At the r2SCAN meta-GGA level, Cs2RuO4Cl2 (R3m) shows a net moment of 0.00 μB per atom.
According to r2SCAN meta-GGA, La2FeGe6 (Amm2) has a net moment of 0.00 μB per atom.
According to r2SCAN meta-GGA, C2 Ta2 V1 (No. 166) has a net moment of 0.00 μB per atom.
According to r2SCANh, Bi1 La1 O6 Ra2 (No. 12) has a net moment of 0.00 μB per atom.
According to r2SCAN+rVV10, Ba2 Cd1 (No. 139) has a net moment of 0.00 μB per atom.
At the r2SCAN meta-GGA level, ordered Zr$_{0.5}$Ti$_{0.5}$Re (No. 225) shows a net moment of 0.00 μB per atom.
According to r2SCAN meta-GGA, Na1 O4 Rh1 Ti1 (No. 36) has a net moment of 0.00 μB per atom.
At the r2SCAN meta-GGA level, Cs2AgCuF6 (Fm-3m) shows a net moment of 0.00 μB per atom.
According to DFT (PBE), Hf3 Ir2 Os3 Y2 (No. 99) has a net moment of 0.00 μB per atom.
According to DFT (PBE), Fe1 Sb1 Tc2 (No. 225) has a net moment of 0.00 μB per atom.
At the r2SCAN+rVV10 level, Ag1 As1 Sr1 (No. 194) shows a net moment of 0.00 μB per atom.
At the r2SCAN meta-GGA level, Eu2NiCuAs2 (Imm2) shows a net moment of 2.24 μB per atom.
According to PBE0, Bi1 F6 Sb1 (No. 8) has a net moment of 0.00 μB per atom.
At the r2SCAN meta-GGA level, B1 Rh3 Sc1 (No. 83) (remark: the magnetic order is undecided) shows a net moment of 0.16 μB per atom.
According to HSE06+D3, Nb1 O4 V1 (No. 19) has a net moment of 0.33 μB per atom.
According to r2SCAN+rVV10, K2(SO3F)(HSO4)·2H2O (Pc) has a net moment of 0.00 μB per atom.
At the r2SCAN meta-GGA level, Cd2 O7 Pt2 (No. 227) shows a net moment of 0.00 μB per atom.
According to r2SCAN meta-GGA, As2 Cd2 Cs3 F13 (No. 12) has a net moment of 0.00 μB per atom.
At the r2SCAN+D4 level, Bi1 Sb1 Se2 Te1 (No. 166) shows a net moment of 0.00 μB per atom.
According to r2SCAN meta-GGA, Cr1 K1 Ni3 O8 (No. 8) has a net moment of 0.23 μB per atom.
According to HSE06 hybrid DFT, MnF3 (P6/m) has a net moment of 1.00 μB per atom.
At the r2SCAN+D4 level, C1 I2 O1 Pt1 (No. 2) shows a net moment of 0.00 μB per atom.
At the r2SCAN meta-GGA level, B2 Fe1 Re2 (No. 71) shows a net moment of 0.30 μB per atom.
According to r2SCAN meta-GGA, Al1 Mg2 N5 Si2 (No. 9) has a net moment of 0.00 μB per atom.